Calculated properties

crystal  case  functional  remark  EA [eV]
GeO  2D sheet  HSEsol  -  3.08
BiCl3  sheet, +0.8% uniaxial strain in its plane, at right angles to a shortest lattice vector  revPBE  -  4.29
ordered ZrS$_{0.5}$Se$_{1.5}$  2D sheet  PBE+D3(BJ)  -  5.28
Hf3ZrSe8  sheet  PBE0@PBE  -  4.33
tin selenide (SnSe$_2$)  2D sheet  HSE06  -  4.95
hafnium sulfide (HfS$_2$)  2D sheet  PBE  -  5.11
Sb$_2$STe$_2$  2D sheet, in-plane strain: -0.75%, biaxial  LDA  doubtful  4.12
chromium chloride (CrCl$_3$)  2D sheet  PBE  -  4.98